First-principles data

We ran LAK ΔSCF on r2SCAN geometries on a Ga atom (neighbours O at 1.80, 1.82 and 1.95 Å; H at 1.59 Å; nearest metal Zn at 3.00 Å; 1.59 Å from the defect) at an O vacancy holding one H (charge -1; as H on metal; the missing O was bonded to 1 Ga and 2 Zn; nearest metals Ga at 1.8 Å, Zn at 2.1 Å, Zn at 2.6 Å, In at 2.9 Å and Ga at 3.1 Å) in amorphous InGaZnO<sub>4</sub> with a low mass density of 5.53 g cm⁻³ (remark: not checked against measurements; a learned potential made the glass; the structure isn't a minimum in HSE06; it may ionize in a larger cell; metals trap two of the electrons, and in HSE06 such forms are almost never as stable as charge +1; includes a lasting rearrangement of the glass; without the cell's charged background, about 0.2 eV higher per unit of positive charge) and found that its Ga 2p XPS binding energy shift vs. the mean over Ga atoms in the defect-free film is -0.14 eV.